DFT results

TaPt₂S₃Se₃ (space group P3m1), point defect V(S)⁰ (site 2 of 3), 36-site supercell, all Δμ = 0 relative to the elemental phases by MACE-MPA-0 (machine-learned potential) (remark: doubtful: it includes the strain energy of another functional's geometry) → formation energy 1.41 eV
BeZn₂Te₃, thin (100)-oriented layer, thickness ≈ 8 Å, indexed as {110} in the underlying cubic cell, O substituted for the outermost Te by GGA-PBEsol → electron affinity 5.02 eV
CaMg₁₄Hf (space group P6̄m2), point defect V(Mg)⁰ (next to 2 Hf and 10 Mg), 32-site supercell, all Δμ = 0 relative to the elemental phases by HSE (remark: doubtful: it includes the strain energy of another functional's geometry) → formation energy 1.49 eV
InGa₂Sb₃(110) surface (space group Cmc2₁), 8.6 Å slab by TASK → ionization potential 4.85 eV